Simulation summary

1. B1 HgTe, initial symmetry R3̄m: PBE B_0 47 GPa [lab value: HgTe (zincblende, F-43m): bulk modulus 47.5 GPa (low-temperature limit)]
2. N2 Nb1 Ti1 (space group Imma): PBE B_0 293 GPa
3. S1 Se4 Te3 Zn8 (space group P3m1): PET-OMat-S (machine-learned potential) B_0 50 GPa
4. Sr (space group C2/m): r2SCAN (remark: doubtful: differences from other cells or methods may come from unequal k-meshes, smearings or other settings) B_0 13 GPa [lab value: Sr (Fm-3m): bulk modulus 11.7 GPa]
5. Mo3Pd (space group Pm-3m): MACE-MPA-0 (machine-learned potential) B_0 237 GPa
6. GaBP2 (space group P-4m2): PBE B_0 109 GPa
7. Co1 Te2 Zn1 (space group R3̄m): PBE B_0 57 GPa
8. Ge2 Sc2 Te5 (space group Cm): SevenNet-0 (machine-learned potential) B_0 35 GPa
9. Ga2 S1 Se1 (space group P6̄m2): LDA B_0 35 GPa
10. Ga6 N5 P1 (space group P3m1): GFN1-xTB (tight binding) B_0 85 GPa
11. C4 Ge3 Si7 (space group Imm2): MACE-MPA-0 (machine-learned potential) B_0 122 GPa
12. Al2 Ga2 P1 Sb3 (space group P4̄m2): MACE-MPA-0 (machine-learned potential) B_0 58 GPa
13. Y2CaSe4 (space group Fd-3m): PET-OMAD-S (machine-learned potential) B_0 49 GPa
14. MoNbN2 (space group P321): MACE-MPA-0 (machine-learned potential) B_0 314 GPa
15. Hg1 Pb1 Te2 (space group P4/mmm): PET-MAD-S 1.6 (machine-learned potential) B_0 42 GPa
16. C5 Si4 Ti1 (space group R3m): PET-MAD-S 1.6 (machine-learned potential) B_0 197 GPa
17. wurtzite SiGe (space group P63mc): PBE B_0 75 GPa
18. C5 Si3 Zr2 (space group R3m): PET-MAD-S 1.6 (machine-learned potential) B_0 166 GPa
19. WPtO4 (space group Cmmm): SevenNet-0 (machine-learned potential) (remark: doubtful: it relaxed to a cell whose proportions differ from the given one's by over 8%) B_0 237 GPa
20. Zr2Ta2WRe (space group C2/m): PBEsol B_0 205 GPa
21. ZrSiO4 (space group Cmmm): PBE B_0 231 GPa [lab value: ZrSiO4 (zircon, I41/amd): bulk modulus 227.9 GPa (single crystal, 298 K, adiabatic, nonmetamict)]
22. O1 S1 Th1 (space group P4/nmm): PBEsol B_0 147 GPa [lab value: bulk modulus 201 GPa]
23. Pb3 S1 Se2 (space group Immm): LDA B_0 61 GPa
24. rutile WO₂ (space group P4₂/mnm): PBEsol B_0 314 GPa
25. BaAl2HfO6 (space group P4/mmm): MACE-MPA-0 (machine-learned potential) B_0 180 GPa
26. As1 Ga1 In1 N1 (space group P3m1): PET-OMat-S (machine-learned potential) B_0 72 GPa
27. Co6 Ta1 Ti1 (space group P6̄m2): PET-OMat-S (machine-learned potential) B_0 207 GPa
28. HgMn3Te4 (space group P-3m1): PET-OMat-S (machine-learned potential) B_0 14 GPa
29. Ga1 In1 O3 (space group P6₃/mmc): PBE B_0 167 GPa
30. Cu5 Ni1 Sn2 (space group Pm): PET-OMat-S (machine-learned potential) B_0 116 GPa
31. Al2 Ru1 (space group I4/mmm): PBE B_0 166 GPa
32. Ni2 Ru1 Si8 Ti1 (space group Cmmm): PET-OMat-S (machine-learned potential) B_0 141 GPa